Simulation summary

r²SCAN+rVV10 gives VTe2 (P-6m2) (spins ferromagnetic) a largest spin moment on one atom of 1.232 μB.